First-principles data

## CdAg2SiSTe3 (space group Cm), Cm chemical order, 67% hetero-pairs
HSE results
unit-cell edge length a: 8.565 Å
lattice parameter b: 8.754 Å
unit cell dimension c: 7.475 Å
density: 5.498 g/cm^3
mean nearest-neighbour distance: 2.458 Å

## V2ZrS4 (space group Cm)
PBEsol+DMFT results
highest long-lived on-site d-electron moment in the paramagnetic (PM) phase: 2.797 μB
largest instantaneous d-shell magnetic moment: 2.982 μB